First-principles data

PBEsol gives neutral antisite Ni on the P sublattice (Ni_P) in NiHfP (Pnma, #62) (24-atom supercell) a density of states within about 0.4 eV of the Fermi level of 0.521 states/eV per atom.
PET-OMat-S (machine-learned potential) gives a (010)-oriented ZnBeS₂ surface (Cm, #8) (t_film = 7.2 Å) a surface energy of 0.4 J/m².
r2SCAN gives Pd₆CoMn (P4/mmm, #123) a lattice constant a of 3.856 Å and a lattice constant c of 7.811 Å.
WC predicts that Zn₄HgSeTe₄ (R3m, #160) (remark: doubtful: it includes the strain energy of another functional's geometry) has a formation energy of -0.3 eV per atom.
r2SCAN gives neutral interstitial Cu (Cuᵢ) in MnCu₄Se₄ (I-42m, #121) (36-atom supercell) a density of states within about 0.4 eV of the Fermi level of 0.450 states/eV per atom, a spin polarisation near the Fermi level of 44.41 %, a net spin moment of the cell of 13.6 μB and a largest spin moment on one atom of 3.913 μB.
PBEsol+DMFT predicts that MnIr3 (P-6m2) has a largest lasting moment of a d shell in the paramagnet of 0.561 μB, a largest instantaneous moment of a d shell of 2.189 μB and a mass enhancement of the quasiparticles of 1.244.
r2SCAN predicts that the (010) surface of RhAsP (P21/c) (11.8 Å film) has a surface energy of 1.4 J/m².
HSE06 gives a Zn dopant on an Al site (Zn_Al) in AlTi₂ (I4/mmm, #139) (sublattice concentration 1/9) a substitution energy of 0.3 eV.
HSE06+D3(BJ) gives a neutral Zr vacancy (site 1 of 2) in Hf2Zr2NbS10 (P3m1) (45-atom cell, from the pure elements) (remark: doubtful: it includes the strain energy of another functional's geometry) a formation energy of 8.0 eV.
LDA predicts that Pb substituting for Ti (next to 4 Nb and 8 Si) in Ti2NbVSi4 (Pmmm) (25% Pb) has a density of states within about 0.4 eV of the Fermi level of 0.611 states/eV per atom.
r2SCAN gives a Pt dopant on a Co site (Pt_Co) in CoV₃ (Pm-3n, #223) (sublattice concentration 1/8) a density of states within about 0.4 eV of the Fermi level of 0.996 states/eV per atom.
BEEF-vdW predicts that TiMnS4 (P2/m) has a density of states within about 0.4 eV of the Fermi level of 0.281 states/eV per atom, a spin polarisation near the Fermi level of -15.06 % and a largest spin moment on one atom of 2.838 μB.